[ωB97M-V//ωB97X-D3(BJ)] gas-phase dissociation W(CO)5(NMe3)⁺ → W(CO)5 + NMe3⁺ (remark: not checked against measurements; far from the other functionals): energy of dissociation at 0 K = 2.23 eV
[ωB97M-V//ωB97X-D3(BJ)] gas-phase dissociation Ru(CO)4(NCMe)⁻ (in loosely held pieces) → Ru(CO)3(NCMe)⁻ (rearranged) + CO, NCMe: acetonitrile (remark: not checked against measurements; the ion may have a lower form): energy of dissociation at 0 K = 1.44 eV
[ωB97M-V//ωB97X-D3(BJ)] the gas-phase dissociation ZrCp(NMe2)3⁺ → ZrCp(NMe2)2 + NMe2⁺ (rearranged) (remark: not checked against measurements): energy of dissociation at 0 K = 2.63 eV
[ωB97M-V//ωB97X-D3(BJ)] the gas-phase dissociation YCl3(PMe3)⁻ → YCl3⁻ + PMe3 (remark: not checked against measurements): energy of dissociation at 0 K = 0.55 eV
[ωB97M-V//ωB97X-D3(BJ)] the gas-phase dissociation NbCl5(NHMe2)⁺ (in loosely held pieces) → NbCl4(NHMe2) + Cl⁺ (remark: not checked against measurements): energy of dissociation at 0 K = 6.85 eV
[ωB97M-V//ωB97X-D3(BJ)] gas-phase dissociation AsMe2(NHtBu)⁺ → AsMe(NHtBu) + CH3⁺ (remark: not checked against measurements): energy of dissociation at 0 K = 4.90 eV
[ωB97M-V//ωB97X-D3(BJ)] gas-phase dissociation Ti(NCO)(NMe2)3⁺ → Ti(NCO)(NMe2)2⁺ + NMe2 (remark: not checked against measurements): energy of dissociation at 0 K = 2.42 eV
[ωB97M-V//ωB97X-D3(BJ)] the gas-phase dissociation ScH(NEtMe)2⁻ → Sc(NEtMe)2 + H⁻ (remark: not checked against measurements): energy of dissociation at 0 K = 2.73 eV
[ωB97M-V//ωB97X-D3(BJ)] the gas-phase dissociation CrO2(NEtMe)2⁺ → CrO(NEtMe)2 + O⁺ (remark: not checked against measurements; the double hybrid and the other functionals disagree; spin-contaminated): energy of dissociation at 0 K = 10.98 eV